Simulation summary

beta-GaSe (P63/mmc), sheet, 2 layers / PBE+D3(BJ) / directionally averaged hole effective mass (harmonic mean): 2.073 m_e
Ag2 Cl5 Na3 (Immm) / PBEsol (remark: doubtful) / directionally averaged hole effective mass (harmonic mean): 1.165 m_e
Bi2 Te3 (R-3m), freestanding sheet, 2 ML / revPBE+D3(BJ) / directionally averaged hole effective mass (harmonic mean): 0.268 m_e
PbZr3O8 (Cmmm) / PBEsol / directionally averaged hole effective mass (harmonic mean): 1.844 m_e
Mg2 O1 S1 (I-42d) / LDA / directionally averaged hole effective mass (harmonic mean): 0.934 m_e / energy relative to the composition-weighted average of MgO and MgS in their P42/mnm forms: 134.7 meV/atom
PbSn2SSe2 (P-3m1) / PBE+SOC (remark: doubtful: the gap is so narrow that the bands may be inverted) / directionally averaged hole effective mass (harmonic mean): 0.138 m_e
K1 Li3 Nb4 O12 (R3) / LDA / directionally averaged hole effective mass (harmonic mean): 2.603 m_e
Br1 Cl1 Cs1 Tl1 (P4mm) / PBE / directionally averaged hole effective mass (harmonic mean): 0.595 m_e / Voigt–Reuss–Hill shear modulus: 4.56 GPa / aggregate Young's modulus Y (VRH): 12.01 GPa / c11: 20.63 GPa / c12: 12.82 GPa
InGa5As2P4 (P1) / PBE+D3 / directionally averaged hole effective mass (harmonic mean): 0.212 m_e
Se2 Sn1 Zn1 (R3m), freestanding sheet, 1-layer slab / PBE+D3 / directionally averaged hole effective mass (harmonic mean): 0.241 m_e
Nb2 O15 Ta4 (Cm) / PBEsol / directionally averaged hole effective mass (harmonic mean): 2.043 m_e / energy relative to the composition-weighted average of Ta2O5 and Nb2O5 in their Cm forms: 3.051 meV/atom
Hf2TiS6 (C2/m), sheet, 1 layer / PBE+D3(BJ) / directionally averaged hole effective mass (harmonic mean): 0.219 m_e